* Si (space group #227), ordered O-for-Si substitution (1 per 16 Si sites), neutral Si15O cell of symmetry Imm2, in tension along [111], other stresses relaxed: r²SCAN (remark: the cell distorts with no load, and only one orientation of that was followed) transverse strain along [01-1] at 15% tensile strain -1.8 %, transverse strain along [01-1] at 17.5% tensile strain -1.9 %, transverse strain along [01-1] at 20% tensile strain -2.1 %, transverse strain along [01-1] at 22.5% tensile strain -2.0 %
* AlN (space group #186), ordered As-for-N substitution (1 per 8 N sites), wurtzite structure, neutral Al8N7As cell of symmetry P3m1, in tension along [0001], other stresses relaxed: r²SCAN transverse strain ε_⊥ orthogonal to [2-1-10] and the load under an applied tensile strain of 11.2% -1.5 %, transverse strain ε_⊥ orthogonal to [2-1-10] and the load under an applied tensile strain of 11.9% -1.5 %
* TiN (space group #225), under a constant hydrostatic tension of 2 GPa, in tension along [111], other stresses relaxed, stress and strain counted from the hydrostatic state: r²SCAN (remark: past the first instability in r2SCAN) transverse strain along [1-10] at 45% tensile strain -3.7 %, transverse strain along [1-10] at 47.5% tensile strain -4.0 %
* GaAs (space group #216), in compression along [111], other stresses relaxed: r²SCAN strain perpendicular to both the compression axis and [1-10] at 12% axial shortening 2.9 %, strain perpendicular to both the compression axis and [1-10] at 14% axial shortening 3.7 %, strain perpendicular to both the compression axis and [1-10] at 16% axial shortening 4.4 %, strain perpendicular to both the compression axis and [1-10] at 18% axial shortening 5.2 %